{"compound": "LiCd4P3", "space_group": "No. 166", "system": "temperature: 300", "method": "PET-OMAD, anharmonic (SCPH), at 300 K (on a structure that the potential relaxed and DFT didn't)", "MLIP-based SCPH volume V at room temperature [Å3/atom]": 21.33}